First-principles data

Mn2VF6 (P4_2/mnm) | r2SCAN+U | quadrupole coupling size (V) 1.65 MHz | highest NQR line (V) 0.340 MHz
K3NiPd3O8 (C2/m) | r2SCAN+U | theoretical band gap 1.0 eV
Tb3Mn2C6 (P6_3/m) | DFT (r2SCAN) (remark: 4f moments left out) | log moment slope with log volume 1.88 | hydrostatic bulk modulus 142 GPa
GdRh4Cd (F-43m) | DFT (r2SCAN) | permittivity at 633 nm (ε1) -11 | permittivity at 633 nm (ε2) 24